First-principles data

Within r2SCAN+rVV10, a film of MgSiAs₂(001) on tetragonal PbTiO₃(210) is found to have a shortest nearest-neighbour distance across the interface of 1.65 Å and a dipole-induced potential shift at the interface of 0.58 eV.
Within r2SCAN+rVV10 with HSE06 band edges, TiSi₂(010) (Fddd) on a Ge₂Sb₂Te₅(0001) substrate (remark: this method failed a lab check: a barrier's change between two metals on one substrate) is found to have an n-SBH of 0.27 eV and a p-SBH of 0.07 eV.
Within r2SCAN+rVV10 with HSE06 band edges, Nb₃Te(111) on a cubic HfO₂(111) substrate (remark: this method failed a lab check: a barrier's change between two metals on one substrate) is found to have an n-SBH of 1.21 eV and a p-SBH of 4.22 eV.
Within r²SCAN, substitutional La on the Ni site at the NiSi(100)/Si(111) interface (1.3×10¹⁴ per cm²) (remark: another sort of site lies lower; the contact is strongly strained; an idealized interface; this method failed its lab check) is found to have a site energy when replacing silicon in the interior of NiSi, with the main interface site taken as zero of 1.96 eV.
Within r2SCAN+rVV10, a film of Ba₂Nb₅O₉(001) on rhombohedral BaTiO₃(11-20) (remark: this method failed a lab check: work of separation) is found to have an ideal work of separation of 1.25 J m-2.
Al0.1875Ga0.8125As0.4375P0.5625/GaAs on In0.3125Al0.6875P(001) was studied in HSE06+SOC, where its conduction band step from Al₀.₁₈₇₅Ga₀.₈₁₂₅As₀.₄₃₇₅P₀.₅₆₂₅ to GaAs equals -0.188 eV, its valence band step from GaAs to Al₀.₁₈₇₅Ga₀.₈₁₂₅As₀.₄₃₇₅P₀.₅₆₂₅ equals -0.373 eV, its computed band gap of Al₀.₁₈₇₅Ga₀.₈₁₂₅As₀.₄₃₇₅P₀.₅₆₂₅ equals 1.924 eV and its computed band gap of GaAs equals 1.363 eV.
the Bi₂Te₂Se(0001)/SrTa₂O₆(101) heterojunction was studied in r2SCAN+rVV10 with HSE06 band edges, where its valence band step from SrTa₂O₆ to Bi₂Te₂Se equals 1.52 eV.
I-42d ZnSnAs2(110) on I-42d ZnGeAs2(110) was studied in r2SCAN+rVV10 with dielectric-dependent hybrid r2SCAN band edges (remark: not checked against measurements), where its valence band step from ZnGeAs₂ to ZnSnAs₂ equals 0.02 eV and its conduction band step from ZnGeAs₂ to ZnSnAs₂ equals -0.33 eV.
Within r2SCAN+rVV10, a film of BaSrTi₂O₆(110) [perovskite (100)] on InGa₃N₄(010) [wurtzite (11-20)] is found to have an ideal work of separation of 2.21 J m-2 and a shortest nearest-neighbour distance across the interface of 2.01 Å.
Ca on InGaP2(001) was studied in r²SCAN, where its interfacial energy σ equals -3.22 J m-2.
Sn in place of Ge or Si at the interface of Si0.5Ge0.5 on Si(110) (1.19×10¹⁴ per cm²) was studied in r²SCAN (remark: the alloy is an ordered stand-in), where its E_seg (from bulk Si) equals -0.01 eV, its segregation energy from bulk Si₀.₅Ge₀.₅ equals -0.01 eV, its transfer energy from bulk Si to bulk Si₀.₅Ge₀.₅ equals 0.01 eV and its shift in band alignment of Si₀.₅Ge₀.₅ with respect to silicon equals -0.01 eV.
a film of Rh(100) on AgTcO₄(001) was studied in r2SCAN+rVV10, where its shortest nearest-neighbour distance across the interface equals 2.00 Å and its dipole-induced potential shift at the interface equals -0.44 eV.